First-principles data

[r2SCAN with hybrid band edges] a-GeO1.45N0.36/GaN (remark: a learned potential made the glass): valence band offset of GaN with respect to GeO1.45N0.36 = 0.876 eV
[r2SCAN with hybrid band edges] a-Zr0.9Sn0.1O2/GaN (remark: a learned potential made the glass): valence band offset of GaN with respect to Zr0.9Sn0.1O2 = 1.05 eV
[r2SCAN with HSE06 band edges] a-ZrO2 with an OsTi metal gate (remark: a learned potential made the glass; doubtful): p-type barrier height = 3.99 eV
[r2SCAN with hybrid band edges] a-Zr0.9Ta0.1O2.05/GaN (remark: a learned potential made the glass): valence band offset of GaN with respect to Zr0.9Ta0.1O2.05 = 1.02 eV
[r2SCAN with HSE06 band edges] a-ZrO2 with a TaTc metal gate (remark: a learned potential made the glass; doubtful): p-type barrier height = 3.90 eV
[r2SCAN with HSE06 band edges] a-SiO2 with a Ga3W metal gate (remark: a learned potential made the glass; doubtful): p-type barrier height = 4.93 eV
[r2SCAN with hybrid band edges] a-Zr0.9Ba0.1O1.9/GaN (remark: a learned potential made the glass): valence band offset of GaN with respect to Zr0.9Ba0.1O1.9 = 0.959 eV
[r2SCAN with HSE06 band edges] a-HfO2 with a Cu3Au metal gate (remark: a learned potential made the glass; doubtful): p-type barrier height = 3.65 eV
[r2SCAN with HSE06 band edges] a-HfO2 with a Ga3Ru metal gate (remark: a learned potential made the glass; doubtful): p-type barrier height = 3.93 eV
[r2SCAN with hybrid band edges] a-Y0.8Al0.2O1.5/GaN (remark: a learned potential made the glass): valence band offset of GaN with respect to Y0.8Al0.2O1.5 = 1.09 eV
[r2SCAN with HSE06 band edges] AlFe on amorphous ZrO2 (remark: a learned potential made the glass; doubtful): p-type barrier height = 4.19 eV
[r2SCAN with HSE06 band edges] a-HfO2 with a MoRe metal gate (remark: a learned potential made the glass; doubtful): p-type barrier height = 3.97 eV